Computed values

ωB97M-V//ωB97X-D3(BJ) run on gas-phase dissociation MoMe(CO)⁺ → MoMe⁺ + CO (remark: not checked against measurements) finished: dissociation energy at 0 K = 1.28 eV
rev-vdW-DF2 run on CH2CHC(C)O adsorbed on the Mo (321) facet finished: shortest bond from adsorbate C to surface Mo = 2.15 Å, shortest bond from adsorbate O to surface Mo = 1.99 Å, longest C-C bond length within the adsorbate = 1.47 Å, C-O bond length within the adsorbate = 1.37 Å, longest C-H bond length within the adsorbate = 1.11 Å